DFT results

amorphous SiO2 with an amorphous HfO2 overlayer, O atom (bonded to 2 Si at 1.70 to 1.74 Å and 1 Hf at 2.27 Å; 3.7 Å from the defect's centre; 0.1 Å into the amorphous HfO2 from the interface) at an O vacancy (charge +2; 3.1 Å into the amorphous SiO2 from the interface) in a stack
functional: HSE06 ΔSCF
remark: atoms' shifts narrowly missed their lab check; one small model of the interface; includes a wider rearrangement of the stack
O 1s core-level shift (CLS) referenced to the same atom in the defect-free cell: 1.74 eV

a-InGaZnO (In:Ga:Zn = 2:1:2), O atom (neighbours Ga at 1.82 Å (which has 4 O), Ga at 1.85 Å (5 O), Zn at 2.10 Å (5 O); 3.34 Å from the defect) at an O vacancy holding one H (charge +1; as H on metal; the missing O was bonded to 2 In and 2 Zn; nearest metals In at 2.1 Å, In at 2.3 Å, Zn at 2.5 Å, Zn at 3.1 Å and In at 3.7 Å)
functional: LAK ΔSCF on r²SCAN geometries
remark: not checked against measurements; a learned potential made the glass; without the cell's charged background, about 0.2 eV higher per unit of positive charge
O 1s core-level shift (CLS) from the mean O binding energy in the pristine film: -0.15 eV

CoSi2(111) (bare, Si-Co-Si termination), O atom (in OH; bonded to H, and to Si and Co of the surface; donating an H bond to O) of reacted H2O2 (split into OH (on Si) and OH (on Co and Si)), adsorbed at a surface density of 0.91 × 10¹⁴ per cm²
functional: r²SCAN ΔSCF on r²SCAN+rVV10 geometries
remark: not checked against measurements; other products may be lower
O 1s core-electron binding energy shift (ΔCEBE) relative to O bonded to H and O in the free H2O2 molecule, corrected by adding the adsorbate-free surface's work function: -3.87 eV
initial-state part of the O 1s shift (relative to O bonded to H and O in gaseous H2O2, after adding the adsorbate-free surface's work function): 0.20 eV
final-state (screening) part of the O 1s shift (relative to O bonded to H and O in gaseous H2O2, after adding the adsorbate-free surface's work function): -4.07 eV

β-Si3N4(0001) (6.0 NH2/nm², 6.0 NH/nm²), O atom (bonded to N and Si of the surface) of reacted atomic O (turned into H2NO (with NH2 from the slab, on Si)), adsorbed at a surface density of 0.67 × 10¹⁴ per cm²
functional: r²SCAN ΔSCF on r²SCAN+rVV10 geometries
remark: not checked against measurements; other products may be lower
ΔBE(O 1s) vs. gas-phase H2O (reference O bonded to 2 H): -3.51 eV
O 1s binding-energy shift excluding final-state relaxation, relative to O coordinated to 2 H in gaseous H2O: -0.44 eV
screening contribution to the O 1s binding energy shift with respect to O bound to 2 H atoms in gaseous H2O: -3.07 eV

monoclinic HfO2(010) between Mo(110) electrodes, O atom (bonded to 3 Hf at 2.02 to 2.17 Å; 4.4 Å into the monoclinic HfO2(010) from the electrode's outer plane) in a stack
functional: r²SCAN ΔSCF
remark: atoms' shifts narrowly missed their lab check; one small model of the interface; the shift's zero is unsure by a few tenths of an eV
O 1s CLS vs. mean BE in m-HfO2(010) at 3–5.5 Å from the metal: -0.37 eV

amorphous In-Ga-Zn oxide (In:Ga:Zn = 1:3:2), O atom (neighbours Ga at 1.95 Å (which has 5 O), Zn at 1.96 Å (4 O), Zn at 2.00 Å (4 O), In at 2.20 Å (5 O)), defect-free, quenched sample 3
functional: r²SCAN ΔSCF
remark: not checked against measurements; a learned potential made the glass
O 1s core-level shift (CLS) from the mean O binding energy in the pristine film: 0.06 eV

a-In-Zn-O (cation ratio In:Zn = 1:5), O atom (of a hydroxyl; neighbours Zn at 2.01 Å (which has 4 O), Zn at 2.03 Å (4 O), Zn at 2.10 Å (4 O); H at 0.977 Å; 0.98 Å from the defect) at interstitial H (charge -1; as a hydroxyl; nearest metals In at 2.3 Å, Zn at 2.4 Å, Zn at 2.5 Å, Zn at 2.5 Å and Zn at 2.6 Å)
functional: LAK ΔSCF on r²SCAN geometries
remark: a learned potential made the glass; metals trap two of the electrons, and in HSE06 such forms are almost never as stable as charge +1; without the cell's charged background, about 0.2 eV higher per unit of positive charge
O 1s core-level shift (CLS) from the mean O binding energy in the pristine film: 1.55 eV

a-In-Zn-O (cation ratio In:Zn = 1:3), O atom (of a hydroxyl; neighbours Zn at 1.98 Å (which has 4 O), In at 2.17 Å (5 O), Zn at 2.33 Å (5 O); H at 0.996 Å; 1.0 Å from the defect) at interstitial H (charge +1; as a hydroxyl; nearest metals Zn at 2.5 Å, In at 2.6 Å, Zn at 2.6 Å, Zn at 2.6 Å and Zn at 2.6 Å)
functional: HSE06 ΔSCF on r²SCAN geometries
remark: a learned potential made the glass; without the cell's charged background, about 0.2 eV higher per unit of positive charge
O 1s core-level shift (CLS) from the mean O binding energy in the pristine film: 1.79 eV

amorphous HfO2/amorphous SiO2 stack sandwiched between TiN(001) electrodes with 1.7 additional oxygen atoms/nm², O atom (bonded to 1 Ti at 1.96 Å and 2 Hf at 2.00 to 2.13 Å; 2.7 Å from the defect's centre; 1.9 Å into the amorphous HfO2 from the electrode's outer plane) at interstitial F (1.8 Å into the amorphous HfO2 from the electrode's outer plane) in a stack
functional: PBEsol ΔSCF on r²SCAN geometries
remark: atoms' shifts narrowly missed their lab check; one small model of the interface; includes a wider rearrangement of the stack; the shift's zero is unsure by a few tenths of an eV
O 1s CLS vs. the mean BE 3–5.5 Å from the metal in defect-free a-HfO2: -0.83 eV
O 1s binding energy shift due to initial-state effects, taking as reference the mean line 3 to 5.5 Å from the metal in the defect-free amorphous HfO2 layer: -0.48 eV
final-state binding-energy shift ΔE_final of O 1s w.r.t. the site average in pristine a-HfO2 at a distance of 3 to 5.5 Å from the metal: -0.35 eV

4H-SiC(0001) with a full monolayer of hydrogen atop the surface silicon atoms, O atom (in ClMoO2; bonded to Mo; one of 2 alike) of the adsorbed product of the step Si-H* + MoO2Cl2 → Si-MoO2Cl* + HCl, adsorbed at a surface density of 1.02 × 10¹⁴ per cm²
functional: PBEsol ΔSCF on r²SCAN+rVV10 geometries
remark: not checked against measurements; the product may have lower forms; less sure, as electrons probably drifted into a level that the hole pulls down
O 1s core-level shift (CLS) from the line of O bound to Mo in gas-phase MoO2Cl2: -2.07 eV

a-InGaZnO (In:Ga:Zn = 5:1:6), O atom (neighbours Zn at 1.97 Å (which has 5 O), In at 2.04 Å (6 O), In at 2.15 Å (5 O), Zn at 2.41 Å (5 O)), non-defective cell, melt-quench realization 4
functional: LAK ΔSCF on r²SCAN geometries
remark: not checked against measurements; a learned potential made the glass
O 1s core-level shift (CLS) from the mean O binding energy in the pristine film: -0.04 eV

film of SiO2 on (001) Si0.75Ge0.25 fully strained to Si, O atom (bonded to 2 Si at 1.62 Å with an angle of 148°; 2.4 Å from the defect's centre; 5.5 Å into the amorphous SiO2 from the interface) at an O vacancy (charge 0; 4.5 Å into the amorphous SiO2 from the interface) in a stack
functional: PBEsol ΔSCF on HSE06 geometries
remark: atoms' shifts narrowly missed their lab check; one small model of the interface; the alloy is an ordered stand-in
O 1s core-level shift (CLS) referenced to the same atom in the defect-free cell: -0.11 eV
O 1s initial-state shift referenced to the same atom without the defect: 0.13 eV
final-state component of the O 1s CLS vs. the same atom in the defect-free cell: -0.24 eV